DFT results

1T-Ta2CS2 was studied in r²SCAN+rVV10, where its resistivity × MFP, worst axis equals 238 ×10⁻¹⁶ Ω m².
Ca2GaGe3 (Cm) was studied in r²SCAN, where its resistivity × MFP, worst axis equals 26.2 ×10⁻¹⁶ Ω m².
WC-type CrC was studied in r²SCAN, where its resistivity × MFP, worst axis equals 15.4 ×10⁻¹⁶ Ω m².
Within r²SCAN, Y2PdGa12 (P4/nbm) is found to have a resistivity × MFP, worst axis of 49.7 ×10⁻¹⁶ Ω m².
MgPd5Au6 (Cmmm) was studied in r²SCAN, where its resistivity × MFP, worst axis equals 16.8 ×10⁻¹⁶ Ω m².
LaMgNiGe2 (P4/nmm) was studied in r²SCAN, where its resistivity × MFP, worst axis equals 73.6 ×10⁻¹⁶ Ω m².
Within r²SCAN, Sc2RhGa3 (Fmmm) is found to have a resistivity × MFP, worst axis of 30.4 ×10⁻¹⁶ Ω m².
CaRh4Zn8 (I4/mmm) was studied in r²SCAN, where its resistivity × MFP, worst axis equals 22.8 ×10⁻¹⁶ Ω m².
V2CoB2 (P4/mbm) was studied in r²SCAN, where its resistivity × MFP, worst axis equals 17.7 ×10⁻¹⁶ Ω m² and its spin polarization of the current equals 14 %.
Within r²SCAN, YNi3Al9 (R32) is found to have a resistivity × MFP, worst axis of 36.2 ×10⁻¹⁶ Ω m².
Sc3IrSi3 (C2/m) was studied in r²SCAN, where its resistivity × MFP, worst axis equals 31.1 ×10⁻¹⁶ Ω m².
BaBi2F11 (Ibam) was studied in r²SCAN, where its resistivity × MFP, worst axis equals 322 ×10⁻¹⁶ Ω m².
Mg4Au5Bi (P4/mmm) was studied in r²SCAN, where its resistivity × MFP, worst axis equals 18.9 ×10⁻¹⁶ Ω m².
Mg4NiPd3 (R-3m) was studied in r²SCAN, where its resistivity × MFP, worst axis equals 8.93 ×10⁻¹⁶ Ω m².
Within r²SCAN, ScHfPd4Ga2 (P-6m2) is found to have a resistivity × MFP, worst axis of 21.8 ×10⁻¹⁶ Ω m².
Within r²SCAN, WPd3Pt12 (P4/mmm) is found to have a resistivity × MFP, worst axis of 20.7 ×10⁻¹⁶ Ω m² and a spin polarization of the current of -3 %.
Within r²SCAN, BaPtAl4Ge2 (R-3m) is found to have a resistivity × MFP, worst axis of 28.8 ×10⁻¹⁶ Ω m².
Within r²SCAN, Ru5PdGa6 (Immm) is found to have a resistivity × MFP, worst axis of 13.8 ×10⁻¹⁶ Ω m².
Ta5Mn4Ru (P4/mmm) was studied in r²SCAN, where its resistivity × MFP, worst axis equals 27.0 ×10⁻¹⁶ Ω m².
VMoNi (P4/nmm) was studied in r²SCAN, where its resistivity × MFP, worst axis equals 12.5 ×10⁻¹⁶ Ω m².
Within r²SCAN, Nd2Al3Ge4 (Cmce) is found to have a resistivity × MFP, worst axis of 56.6 ×10⁻¹⁶ Ω m².
PdPtCu2 (P4/mmm) was studied in r²SCAN, where its resistivity × MFP, worst axis equals 10.6 ×10⁻¹⁶ Ω m².
Within r²SCAN, Ca3ZrPd4 (P4/mmm) is found to have a resistivity × MFP, worst axis of 34.0 ×10⁻¹⁶ Ω m².
Within r²SCAN, YSc2PtGa3Ge2 (Amm2) is found to have a resistivity × MFP, worst axis of 23.8 ×10⁻¹⁶ Ω m².